Simulation summary

rhombohedral ZrCu₄ZnAl₂ (R3̄m) was studied in r²SCAN, where its mean atoms-in-molecules (AIM) charge on Zr equals 1.51 e, its mean atoms-in-molecules (AIM) charge on Cu equals -1.08 e, its mean atoms-in-molecules (AIM) charge on Zn equals 0.15 e and its mean atoms-in-molecules (AIM) charge on Al equals 1.33 e.
Within r²SCAN, hexagonal CaCdSn (P6̄2m) is found to have a mean atoms-in-molecules (AIM) charge on Ca of 1.37 e, a mean atoms-in-molecules (AIM) charge on Cd of -0.14 e and a mean atoms-in-molecules (AIM) charge on Sn of -1.23 e.
CaFe2O4-type NaRh₂O₄ was studied in r²SCAN, where its mean atoms-in-molecules (AIM) charge on Na equals 0.88 e, its mean atoms-in-molecules (AIM) charge on Rh equals 1.48 e and its mean atoms-in-molecules (AIM) charge on O equals -0.96 e.
Within r²SCAN, tetragonal Ag₄AuGa₃ (I4/mmm) is found to have a mean atoms-in-molecules (AIM) charge on Ag of -0.04 e, a mean atoms-in-molecules (AIM) charge on Au of -0.56 e and a mean atoms-in-molecules (AIM) charge on Ga of 0.23 e.
monoclinic C₁₅H₁₄BrN₃O₄ (P2₁) was studied in r2SCAN+rVV10, where its mean atoms-in-molecules (AIM) charge on C equals 0.30 e, its mean atoms-in-molecules (AIM) charge on H equals 0.13 e, its mean atoms-in-molecules (AIM) charge on O equals -0.83 e, its mean atoms-in-molecules (AIM) charge on N equals -0.77 e and its mean atoms-in-molecules (AIM) charge on Br equals -0.74 e.
Within r²SCAN, Sr5Pt2Ag (I4/mcm) is found to have a mean atoms-in-molecules (AIM) charge on Sr of 1.19 e, a mean atoms-in-molecules (AIM) charge on Pt of -1.95 e and a mean atoms-in-molecules (AIM) charge on Ag of -2.01 e.
Within r²SCAN, tetragonal V₄SiAs₂ (I4/mcm) is found to have a mean atoms-in-molecules (AIM) charge on V of 0.88 e, a mean atoms-in-molecules (AIM) charge on Si of -1.19 e and a mean atoms-in-molecules (AIM) charge on As of -1.18 e.
Within r²SCAN, UFe5Sn (Pnma) is found to have a mean atoms-in-molecules (AIM) charge on U of 1.21 e, a mean atoms-in-molecules (AIM) charge on Fe of -0.18 e and a mean atoms-in-molecules (AIM) charge on Sn of -0.29 e.
NbV3C2 (Imma) was studied in r²SCAN, where its mean atoms-in-molecules (AIM) charge on Nb equals 1.01 e, its mean atoms-in-molecules (AIM) charge on V equals 1.02 e and its mean atoms-in-molecules (AIM) charge on C equals -2.04 e.
Within r²SCAN, rhombohedral W₇Mn (R3̄m) is found to have a mean atoms-in-molecules (AIM) charge on W of -0.04 e and a mean atoms-in-molecules (AIM) charge on Mn of 0.27 e.
triclinic C₁₄H₁₄Br₄O₅ (P1̄) was studied in r2SCAN+rVV10, where its mean atoms-in-molecules (AIM) charge on C equals 0.15 e, its mean atoms-in-molecules (AIM) charge on H equals 0.31 e, its mean atoms-in-molecules (AIM) charge on O equals -1.22 e and its mean atoms-in-molecules (AIM) charge on Br equals -0.09 e.
C16H19NO4 (P21) was studied in r2SCAN+rVV10, where its mean atoms-in-molecules (AIM) charge on C equals 0.22 e, its mean atoms-in-molecules (AIM) charge on H equals 0.07 e, its mean atoms-in-molecules (AIM) charge on O equals -1.08 e and its mean atoms-in-molecules (AIM) charge on N equals -0.64 e.
triclinic Ta₄Nb₇ (P1̄) was studied in r²SCAN, where its mean atoms-in-molecules (AIM) charge on Ta equals -0.14 e and its mean atoms-in-molecules (AIM) charge on Nb equals 0.08 e.
Within r2SCAN+rVV10, Ru(HF2)F4 (P-1) is found to have a mean atoms-in-molecules (AIM) charge on Ru of 2.52 e, a mean atoms-in-molecules (AIM) charge on H of 0.75 e and a mean atoms-in-molecules (AIM) charge on F of -0.55 e.
vacancy-ordered double perovskite Tl₂ZrCl₆ was studied in r2SCAN+rVV10, where its mean atoms-in-molecules (AIM) charge on Tl equals 0.81 e, its mean atoms-in-molecules (AIM) charge on Zr equals 2.44 e and its mean atoms-in-molecules (AIM) charge on Cl equals -0.68 e.
La2PdCuSi2 (P-6m2) was studied in r²SCAN, where its mean atoms-in-molecules (AIM) charge on La equals 1.58 e, its mean atoms-in-molecules (AIM) charge on Pd equals -1.11 e, its mean atoms-in-molecules (AIM) charge on Cu equals -0.52 e and its mean atoms-in-molecules (AIM) charge on Si equals -0.77 e.
tetragonal TaSiAs (P4/nmm) was studied in r²SCAN, where its mean atoms-in-molecules (AIM) charge on Ta equals 1.27 e, its mean atoms-in-molecules (AIM) charge on Si equals -0.43 e and its mean atoms-in-molecules (AIM) charge on As equals -0.84 e.
Within r²SCAN, orthorhombic Ca₂BiO₂(AsO₄) (Cmc2₁) is found to have a mean atoms-in-molecules (AIM) charge on Ca of 1.63 e, a mean atoms-in-molecules (AIM) charge on Bi of 1.89 e, a mean atoms-in-molecules (AIM) charge on As of 2.77 e and a mean atoms-in-molecules (AIM) charge on O of -1.32 e.
tetragonal KPdPSe₄ (I4/mcm) was studied in r2SCAN+rVV10, where its mean atoms-in-molecules (AIM) charge on K equals 0.82 e, its mean atoms-in-molecules (AIM) charge on Pd equals 0.20 e, its mean atoms-in-molecules (AIM) charge on P equals 0.51 e and its mean atoms-in-molecules (AIM) charge on Se equals -0.38 e.
Within r²SCAN, orthorhombic Mo₃FeB₃ (Cmcm) is found to have a mean atoms-in-molecules (AIM) charge on Mo of 0.77 e, a mean atoms-in-molecules (AIM) charge on Fe of 0.06 e and a mean atoms-in-molecules (AIM) charge on B of -0.79 e.
Within r2SCAN+U, CsCeTa2O7 (P4/mmm) is found to have a mean atoms-in-molecules (AIM) charge on Cs of 0.90 e, a mean atoms-in-molecules (AIM) charge on Ce of 2.19 e, a mean atoms-in-molecules (AIM) charge on Ta of 2.98 e and a mean atoms-in-molecules (AIM) charge on O of -1.29 e.
monoclinic Ba₈RhAu₂Sb (P2/m) was studied in r²SCAN, where its mean atoms-in-molecules (AIM) charge on Ba equals 0.94 e, its mean atoms-in-molecules (AIM) charge on Rh equals -2.01 e, its mean atoms-in-molecules (AIM) charge on Au equals -1.78 e and its mean atoms-in-molecules (AIM) charge on Sb equals -1.96 e.
Within r2SCAN+rVV10, monoclinic BiS₂ (C2/m) is found to have a mean atoms-in-molecules (AIM) charge on Bi of 1.39 e and a mean atoms-in-molecules (AIM) charge on S of -0.69 e.
orthorhombic MgGa₅ (Cmmm) was studied in r²SCAN, where its mean atoms-in-molecules (AIM) charge on Mg equals 1.56 e and its mean atoms-in-molecules (AIM) charge on Ga equals -0.31 e.
Within r2SCAN+rVV10, monoclinic C₇H₁₀O₄S₂ (Cc) is found to have a mean atoms-in-molecules (AIM) charge on C of 0.38 e, a mean atoms-in-molecules (AIM) charge on H of 0.09 e, a mean atoms-in-molecules (AIM) charge on O of -1.23 e and a mean atoms-in-molecules (AIM) charge on S of 0.70 e.
Within r2SCAN+rVV10, tetragonal Ba₂PdAu₃Sb₄ (P4̄m2) is found to have a mean atoms-in-molecules (AIM) charge on Ba of 1.33 e, a mean atoms-in-molecules (AIM) charge on Pd of -0.50 e, a mean atoms-in-molecules (AIM) charge on Au of -0.78 e and a mean atoms-in-molecules (AIM) charge on Sb of 0.04 e.
Sr2RhPt3Sn4 (P-4m2) was studied in r²SCAN, where its mean atoms-in-molecules (AIM) charge on Sr equals 1.44 e, its mean atoms-in-molecules (AIM) charge on Rh equals -0.71 e, its mean atoms-in-molecules (AIM) charge on Pt equals -1.35 e and its mean atoms-in-molecules (AIM) charge on Sn equals 0.47 e.
Within r2SCAN+U, cubic LaVF₆ (Fm3̄m) is found to have a mean atoms-in-molecules (AIM) charge on La of 2.41 e, a mean atoms-in-molecules (AIM) charge on V of 2.17 e and a mean atoms-in-molecules (AIM) charge on F of -0.76 e.
Within r²SCAN, monoclinic BaHfGeO₅ (C2/c) is found to have a mean atoms-in-molecules (AIM) charge on Ba of 1.62 e, a mean atoms-in-molecules (AIM) charge on Hf of 2.74 e, a mean atoms-in-molecules (AIM) charge on Ge of 2.45 e and a mean atoms-in-molecules (AIM) charge on O of -1.36 e.
spinel Hf₃N₄ was studied in r²SCAN, where its mean atoms-in-molecules (AIM) charge on Hf equals 2.44 e and its mean atoms-in-molecules (AIM) charge on N equals -1.83 e.
Within r2SCAN+rVV10, Tl3Bi3PuS8 (R-3m) is found to have a mean atoms-in-molecules (AIM) charge on Tl of 0.63 e, a mean atoms-in-molecules (AIM) charge on Bi of 1.36 e, a mean atoms-in-molecules (AIM) charge on Pu of 1.93 e and a mean atoms-in-molecules (AIM) charge on S of -0.99 e.
tetragonal VRh₆Al (P4/mmm) was studied in r²SCAN, where its mean atoms-in-molecules (AIM) charge on V equals 1.31 e, its mean atoms-in-molecules (AIM) charge on Rh equals -0.55 e and its mean atoms-in-molecules (AIM) charge on Al equals 2.01 e.